Relaxed structures from a DFT study of an O vacancy near the interface of GeO2 on Ge(110)

They can include metastable forms and reference structures, such as a clean host or a free molecule. Learned potentials proposed many of the starting structures, and made any amorphous part.

A periodic cell (Ge254H8O141), relaxed in HSE06:
403
Lattice="11.3532 12.0419 0 -11.3532 12.0419 0 -0.2367 0.3268 27.2834" pbc="T T T"
Ge -8.576 14.145 0.691
Ge 2.764 14.15 0.687
Ge -2.861 18.165 0.741
Ge -2.872 6.127 0.753
Ge 2.617 6.166 0.768
Ge -8.687 10.076 0.806
Ge -2.943 10.108 0.804
Ge 2.671 10.062 0.798
Ge 8.402 10.109 0.809
Ge -10.018 12.173 0.845
Ge 1.335 12.162 0.812
Ge -4.057 16.011 0.82
Ge 1.305 16.115 0.85
Ge 2.612 18.206 0.763
Ge 1.325 4.072 0.885
Ge -4.258 12.154 0.923
Ge 7.083 12.155 0.928
Ge 7.258 16.032 0.878
Ge -4.293 8.104 1.045
Ge 7.07 8.094 1.047
Ge -2.681 13.982 0.98
Ge 8.644 13.996 0.969
Ge 1.195 20.182 1.044
Ge 1.194 8.136 1.052
Ge 4.232 6.097 2.711
Ge -7.098 14.157 2.698
Ge 4.241 14.161 2.704
Ge 4.226 18.142 2.717
Ge -1.476 6.101 2.831
Ge -7.188 10.103 2.815
Ge -1.532 10.136 2.841
Ge 4.165 10.101 2.812
Ge -5.761 12.108 2.834
Ge 5.582 12.112 2.838
Ge -5.632 16.138 2.753
Ge 5.708 16.141 2.808
Ge -1.473 18.141 2.825
Ge -1.535 22.181 2.841
Ge -0.012 4.121 2.937
Ge -11.361 12.086 2.909
Ge 0.007 12.074 2.895
Ge -0.009 16.162 2.923
Ge -1.359 2.083 2.964
Ge -5.731 8.112 2.99
Ge 5.623 8.109 2.986
Ge -1.339 14.113 2.972
Ge -0.126 20.18 3.045
Ge -0.127 8.136 3.052
Ge -8.529 14.142 4.75
Ge 2.841 6.099 4.793
Ge -4.336 12.13 4.844
Ge 7.011 12.132 4.844
Ge 2.819 14.141 4.76
Ge -4.313 16.14 4.834
Ge -2.895 18.14 4.849
Ge 2.837 18.145 4.797
Ge 1.418 4.111 4.899
Ge -2.897 6.098 4.856
Ge 1.397 8.097 4.943
Ge -8.543 10.102 4.863
Ge -2.909 10.136 4.867
Ge 2.813 10.097 4.864
Ge 8.441 10.137 4.864
Ge -9.935 12.113 4.881
Ge 1.421 12.107 4.877
Ge -2.89 14.128 4.869
Ge 8.457 14.129 4.87
Ge 7.037 16.141 4.87
Ge 1.416 16.155 4.895
Ge 1.394 20.143 4.941
Ge -4.309 8.112 4.971
Ge 7.045 8.112 4.969
Ge 4.228 6.11 6.84
Ge -7.149 14.139 6.801
Ge 4.198 14.14 6.815
Ge -5.717 16.139 6.847
Ge 4.224 18.153 6.845
Ge -1.46 2.094 6.86
Ge -0.036 4.102 6.88
Ge -1.467 6.101 6.87
Ge -0.047 8.103 6.912
Ge -7.127 10.112 6.867
Ge -1.463 10.118 6.855
Ge 4.227 10.11 6.869
Ge -11.393 12.128 6.862
Ge -5.727 12.136 6.853
Ge -0.04 12.128 6.859
Ge 5.621 12.136 6.853
Ge -1.46 14.138 6.866
Ge -0.036 16.146 6.883
Ge 5.629 16.139 6.871
Ge -1.468 18.144 6.867
Ge -0.049 20.146 6.912
Ge -1.465 22.162 6.85
Ge -5.711 8.108 6.972
Ge 5.645 8.107 6.972
Ge 2.798 6.113 8.849
Ge -4.282 12.134 8.833
Ge 7.067 12.134 8.829
Ge -8.579 14.137 8.812
Ge 2.77 14.14 8.83
Ge 1.37 4.117 8.889
Ge -2.866 6.104 8.905
Ge 1.363 8.103 8.905
Ge -8.573 10.112 8.851
Ge -2.877 10.113 8.87
Ge 2.778 10.114 8.853
Ge 8.475 10.115 8.865
Ge -9.991 12.125 8.872
Ge 1.358 12.127 8.873
Ge -2.867 14.144 8.87
Ge 8.486 14.141 8.862
Ge -4.291 16.146 8.852
Ge 7.061 16.142 8.866
Ge 1.365 16.161 8.902
Ge -2.864 18.149 8.905
Ge 2.798 18.154 8.855
Ge 1.363 20.143 8.906
Ge -4.29 8.101 8.974
Ge 7.063 8.103 8.978
Ge -7.116 10.104 10.818
Ge 4.232 10.107 10.823
Ge -5.727 12.12 10.8
Ge 5.622 12.124 10.795
Ge -7.14 14.135 10.796
Ge 4.205 14.137 10.822
Ge -5.738 16.146 10.828
Ge 5.619 16.139 10.844
Ge -1.443 2.126 10.857
Ge -0.04 4.131 10.904
Ge 4.202 6.105 10.872
Ge -0.031 8.113 10.922
Ge -1.462 10.102 10.872
Ge -0.068 12.129 10.878
Ge -1.449 14.175 10.874
Ge -0.043 16.176 10.928
Ge 4.206 18.14 10.877
Ge -0.027 20.156 10.927
Ge -1.46 22.141 10.862
Ge -0.06 24.165 10.878
Ge -1.495 6.12 10.961
Ge -5.712 8.102 10.997
Ge 5.636 8.104 11
Ge -1.5 18.167 10.968
Ge -4.207 12.126 12.709
Ge 7.149 12.122 12.693
Ge 2.893 10.151 12.849
Ge -9.937 12.084 12.833
Ge 1.401 12.092 12.834
Ge -8.566 14.112 12.787
Ge 2.777 14.114 12.824
Ge -2.927 14.181 12.822
Ge 8.452 14.17 12.813
Ge 1.366 4.076 12.918
Ge 2.791 6.103 12.891
Ge 1.445 8.146 12.891
Ge -2.854 10.088 12.885
Ge 8.486 10.075 12.861
Ge -8.434 10.152 12.853
Ge 6.944 16.141 12.895
Ge -4.427 16.152 12.887
Ge 2.788 18.135 12.89
Ge 1.462 20.19 12.892
Ge -2.979 6.109 12.974
Ge 1.347 16.115 12.96
Ge -2.986 18.157 12.982
Ge -4.364 8.149 13.096
Ge 6.967 8.155 13.113
Ge -5.473 12.322 14.735
Ge 5.854 12.302 14.698
Ge -1.503 1.937 14.806
Ge -0.043 8.067 14.832
Ge -0.064 12.057 14.788
Ge -1.562 13.972 14.831
Ge -7.16 14.082 14.782
Ge 4.205 14.088 14.811
Ge -0.031 20.108 14.826
Ge -1.458 22.078 14.845
Ge -0.055 24.053 14.784
Ge -0.161 3.995 14.87
Ge -1.453 6.073 14.906
Ge -1.438 10.058 14.878
Ge -6.979 10.389 14.862
Ge 4.303 10.408 14.876
Ge -0.197 16.005 14.921
Ge -5.919 16.193 14.883
Ge 5.449 16.192 14.887
Ge -1.447 18.116 14.91
Ge 4.127 6.248 14.967
Ge 4.131 18.281 14.954
Ge -5.844 8.252 15.185
Ge 5.47 8.283 15.219
O 2.999 10.765 16.024
H 9.007 10.026 16.09
H -2.327 10.062 16.127
O -8.231 10.702 16.066
O 7.017 12.389 16.084
O -4.344 12.46 16.144
O -8.264 13.671 16.116
O -4.619 16.018 16.086
O 6.728 16.024 16.109
O 3.223 13.699 16.242
O 2.989 6.218 16.333
O -10.576 11.972 16.35
O 2.969 18.25 16.301
O 0.825 4.053 16.351
O 0.797 8.119 16.398
O 0.747 12.258 16.353
O 0.742 15.957 16.432
O 0.8 20.166 16.399
O -2.273 6.32 16.473
O -2.301 18.406 16.452
Ge -8.89 12.163 16.737
Ge 8.456 13.253 16.672
Ge 2.434 12.233 16.775
Ge -2.892 13.281 16.78
O -5.223 8.145 16.858
O 6.053 8.202 16.909
H -5.028 11.436 17.225
H 6.238 11.479 17.194
Ge 2.017 7.291 17.297
Ge 2.032 19.339 17.284
O -5.739 10.861 17.574
O 5.509 10.931 17.55
O 9.224 12.055 17.741
O -0.236 1.92 17.771
Ge 6.907 15.736 17.815
Ge -4.469 15.798 17.803
Ge 0.243 3.568 17.92
O 7.996 14.4 17.913
O -2.258 12.111 17.955
O -3.34 14.501 17.974
Ge 0.148 15.636 18.036
Ge -2.204 5.806 18.134
O 2.914 8.546 18.087
O -0.466 14.033 18.15
Ge -2.254 17.944 18.127
O 2.956 20.58 18.064
Ge -5.246 9.321 18.18
Ge 6.002 9.407 18.206
O -8.624 12.28 18.444
O -1.085 4.534 18.461
O -3.775 5.129 18.523
O 1.292 6.323 18.547
O 2.602 12.252 18.494
O -5.958 15.282 18.546
O -1.105 16.721 18.53
O -3.828 17.26 18.492
O 1.318 18.379 18.545
O 5.434 15.24 18.6
O -3.623 9.279 18.821
Ge 10.414 12.746 18.818
O 7.623 9.408 18.855
O 1.536 3.603 19.07
O 1.492 15.668 19.126
O -1.858 7.127 19.225
Ge -1.223 12.842 19.191
O -1.934 19.3 19.177
O 0.158 23.567 19.393
O 3.805 5.293 19.479
O 3.819 17.312 19.462
Ge 2.07 5.165 19.604
O -6.253 9.061 19.578
O 4.997 9.193 19.615
O -0.021 11.627 19.609
Ge 2.083 17.223 19.611
Ge -7.964 8.881 19.719
Ge 3.296 8.921 19.749
Ge -9.514 11.718 19.827
Ge 1.695 11.738 19.886
Ge -3.071 8.12 19.992
Ge -6.572 15.992 20.014
Ge 4.793 15.984 20.037
Ge -3.145 20.263 19.981
O 9.86 13.656 20.178
O -4.399 7.082 20.417
O -8.877 10.203 20.373
O 2.3 10.189 20.387
O -4.467 19.209 20.398
O 3.107 7.646 20.911
O -5.167 16.418 20.94
O 3.14 19.666 20.886
O -7.66 15.094 21.007
O 3.679 15.089 21.007
O 6.157 16.412 21.02
O -9.39 12.866 21.125
O 1.493 5.418 21.218
O 1.924 12.885 21.174
O 1.502 17.49 21.224
O -3.873 12.888 21.303
O -2.568 8.962 21.437
O 7.498 12.778 21.366
Ge -2.248 13.545 21.373
O -2.604 21.062 21.437
Ge -4.66 5.896 21.635
Ge -4.64 17.948 21.56
O -6.673 12.536 21.687
O 4.663 12.519 21.654
Ge 8.992 13.618 21.66
O -2.352 15.236 21.804
Ge -8.011 13.624 21.861
Ge 3.336 13.619 21.86
Ge 1.96 6.908 21.979
Ge 1.979 18.98 21.973
O -2.639 3.22 22.084
O -5.021 10.429 22.141
O 0.532 7.872 22.208
O 6.275 10.391 22.233
O 0.573 19.982 22.184
Ge 6.211 12.135 22.34
Ge -5.092 12.172 22.311
O -3.161 17.729 22.468
O -5.993 6.522 22.578
O 5.4 6.454 22.577
O -3.262 5.728 22.675
Ge -3.622 9.55 22.715
O -1.28 12.958 22.716
Ge 7.715 9.545 22.757
O 10.006 13.009 22.931
O 0.057 10.518 23.015
O 0.02 22.594 23.038
Ge -2.622 16.233 23.209
Ge -2.707 4.262 23.457
O 2.673 6.469 23.509
O -8.482 13.935 23.51
O 2.922 13.929 23.524
O 2.677 18.545 23.51
Ge 0.252 8.901 23.577
O -2.773 10.759 23.601
Ge 0.257 20.972 23.573
O 8.548 10.745 23.675
Ge -1.222 11.518 23.659
O 7.256 8.235 23.784
O -4.134 8.298 23.789
Ge 10.099 11.504 23.758
O -4.941 12.767 23.946
Ge 5.8 7.316 24.023
Ge -5.588 7.376 24.026
O 6.34 12.784 23.957
O -1.148 16.531 24.106
O -1.144 4.511 24.187
O -3.906 15.708 24.285
O -6.766 15.918 24.326
O -1.195 8.384 24.442
O 4.571 15.975 24.367
O -1.191 20.437 24.424
O -6.889 8.412 24.583
O 4.5 8.354 24.578
O 7.451 15.795 24.629
O 1.59 8.725 24.713
O 1.581 20.794 24.722
O 1.772 4.25 24.826
Ge -8.264 15.132 24.763
Ge 3.083 15.146 24.762
O 1.759 16.292 24.784
Ge 2.047 7.041 25.02
H 3.959 12.235 25.044
H -7.346 12.265 24.999
Ge 2.042 19.108 25.018
O 0.175 14.181 25.123
Ge -5.289 16.425 25.095
O 0.193 2.14 25.174
O -5.201 6.205 25.247
Ge 0.074 15.933 25.198
Ge 5.974 16.517 25.237
O -5.133 18.157 25.203
Ge 0.089 3.892 25.254
Ge -5.875 12.169 25.31
Ge 5.435 12.16 25.332
O -0.917 11.687 25.357
O 10.452 11.656 25.446
O 0.451 6.386 25.484
O 0.445 18.437 25.452
O -5.354 10.507 25.607
O 5.984 10.502 25.602
Ge -0.896 7.459 25.895
Ge -0.896 19.51 25.878
Ge -6.583 9.348 26.035
Ge 4.785 9.309 26.022
Ge -0.501 13.088 26.32
O -8.099 14.368 26.331
O 3.239 14.375 26.326
Ge -0.5 1.052 26.366
O 3.077 6.748 26.392
O -2.258 18.609 26.441
O 3.068 18.799 26.387
O -2.261 6.558 26.455
O 3.4 10.2 26.588
O -7.958 10.259 26.592
H -2.296 10.406 26.847
O -5.416 12.992 26.77
O 5.916 12.995 26.778
O -1.994 13.886 26.801
O 9.349 13.898 26.802
O -5.402 15.977 26.764
H 9.048 10.407 26.853
O 5.776 16.116 26.909
O -0.227 16.279 26.9
O -0.219 4.236 26.951
O 5.458 8.245 27.201
O -5.937 8.287 27.232
O -0.396 8.545 27.163
O -0.393 20.589 27.152
